hydrogen-modified silicon (100) (starting surface: clean, p(2×2) asymmetric dimers, amount added: 1.7 atoms/nm²), recoil ejection of H from the surface, outermost H coordinated to 1 Si of the surface, kicked straight out along the normal, lateral cell area 1.18 nm², 0 K
functional: r²SCAN
remark: Bader's method divides the host's own bonds unreliably
mean Bader charge of the Si bonded to it (before the kick): 0.59 e